{"compound": "Y6Rh2Al5InGe4", "space_group": "Amm2", "method": "r2SCAN+D3(BJ)", "DOS near E_F (about ±0.4 eV) [states/eV per atom]": 0.285}
{"compound": "TaFe6Ga", "space_group": "P4/mmm", "method": "WC", "total magnetic moment per atom [μB per atom]": 1.41}
{"compound": "NaZnP", "space_group": "P-6m2", "method": "optB88-vdW", "calculated band-gap energy [eV]": 0.67}
{"compound": "Co2NiCu2Al5", "space_group": "Cm", "system": "on the lattice of Ru2NiCu2Al5", "method": "vdW-DF", "DOS near E_F (about ±0.2 eV) [states/eV per atom]": 0.499}
{"compound": "K3CrO4 (potassium chromate(V))", "space_group": "I-42m", "method": "HSE06", "calculated band-gap energy [eV]": 2.31}
{"compound": "C2N2Te4", "space_group": "P21/c", "method": "r2SCAN+D3(BJ)", "remark": "doubtful: it includes the strain energy of another functional's geometry", "heat of formation [eV/atom]": 0.48}
{"compound": "MnN (manganese mononitride)", "space_group": "I4/mmm", "system": "(100) in-plane biaxial strain of +2%", "method": "PBEsol+DMFT", "calculated band-gap energy [eV]": 0.00}
{"compound": "Ca3Fe2O5Cl2", "space_group": "I4/mmm", "method": "PBEsol", "DOS near E_F (about ±0.4 eV) [states/eV per atom]": 0.425, "spin polarization around the Fermi energy [%]": -40.76, "maximum site-projected spin moment [μB]": 2.744}
{"compound": "TaPd7", "space_group": "C2/m", "method": "r2SCAN", "density [g/cm3]": 12.69, "⟨d_NN⟩ [Å]": 2.738, "cell parameter a [Å]": 8.810, "lattice parameter b [Å]": 3.931, "lattice parameter c [Å]": 7.818, "β (conventional cell) [deg]": 116.5}
{"compound": "Hf5AlRh4", "space_group": "P4/mmm", "method": "PET-OMat-S (machine-learned potential)", "elastic stiffness constant C44 [GPa]": 46.09, "ν (Hill average)": 0.389}
{"compound": "zinc-blende indium mononitride", "system": "pressure: 5 GPa", "method": "B3LYP", "calculated smallest valence-to-conduction band gap at the same k-point [eV]": 0.941, "expt.": "InN (zincblende, F-43m) at ambient pressure: band gap = 0.61 eV (direct)"}
{"compound": "Cs2RbIrF6", "space_group": "I4/m", "method": "r2SCAN", "calculated band-gap energy [eV]": 3.07}
{"compound": "MnNF", "space_group": "Pmn21", "system": "pressure: 2 GPa", "method": "LAK", "calculated band-gap energy [eV]": 0.60}
{"compound": "Gd2BiO2", "space_group": "I4/mmm", "system": "(001) in-plane biaxial strain of +1%", "method": "CHGNet 0.3.0 (machine-learned potential)", "atomic volume [Å3/atom]": 21.1}
{"compound": "TaNbAl6", "space_group": "Amm2", "method": "HSE06", "remark": "doubtful: it includes the strain energy of another functional's geometry", "heat of formation [eV/atom]": -0.46}
{"compound": "In3GaAl2As6", "space_group": "C222", "method": "r2SCAN", "atomic volume [Å3/atom]": 25.5}